* (111) face of TiN with NH filling all positions of the missing next nitrogen layer, surface N atom (bonded to H and 3 Ti, and to Al of the adsorbate; 0.2 Å above the adsorbate-free surface's top heavy atom) beside the adsorbed product of the step N-H* + AlMe2(OiPr) → N-AlMe(OiPr)* + CH4, surface coverage 1.08 nm⁻²: r²SCAN ΔSCF on r²SCAN+rVV10 geometries (remark: its lab check passed, but had no case like this; an idealized termination; the product may have lower forms) N 1s binding energy (referenced to the Fermi level, calibrated to one measured line) 397.18 eV, binding energy offset of the nitrogen 1s photoemission peak from the substrate's own peak -0.03 eV, ΔBE_initial(N 1s) vs. substrate peak -0.71 eV, core-hole screening contribution to the N 1s BE shift relative to the substrate signal 0.68 eV